Calculated properties

[r2SCAN] monoclinic MnCe₂Se₄ (space group P2₁): lead of the best altermagnetic order over the best other = 0.0 meV per magnetic atom
[HSEsol] Fr2AgInCl6 (space group Fm-3m): net moment = 0.00 μB/atom
[BEEF-vdW against the same mixture relaxed again] hexagonal Al₄SiC₄, compare: mixture: energy in BEEF-vdW above the mixture of its competing phases = 142 meV per atom
[r2SCAN] monoclinic Sn₂AgHf (space group C2), spin polarisation off: volume = 21.2 Å³/atom